When Nb2VRe (P2/m) is calculated with GGA-PBEsol, the shortest distance from Re to its first shell of neighbours is 2.699 Å and the longest distance from Re to its first shell of neighbours is 2.755 Å.

When Mg₇PbSe₆Te₂ (Amm2, No. 38) is calculated with DFT-LDA, the mean electron mass is 0.67 electron masses.

When NiAs-type PtSn (-3% [112̄0] uniaxial strain) is calculated with MACE-MPA-0 (machine-learned potential), the lowest optical phonon at the zone centre (negative if imaginary) is 77.28 cm⁻¹.

We ran DFT-LDA on awaruite (Ni₃Fe) ((001) biaxial strain, ε∥ = +3%, ε⊥ = 0) and found that its net moment is 1.16 μB per atom. In experiments on unstrained Ni3Fe (Cu3Au type, Pm-3m), the saturation moment per atom is 1.2 μB (ordered, approximate).